First-principles data

| Formula | Space group | experimental value | Functional | Result |
|---|---|---|---|---|
| Bi2O3 | C2/m | Bi2O3 (P21/c): band gap 2.9 eV | G0W0 with spin-orbit coupling | calculated bandgap energy 2.9 eV |
| TaRu$_{3}$ | Pm$\bar{3}$m | - | r²SCAN | formation enthalpy -0.2 eV/atom |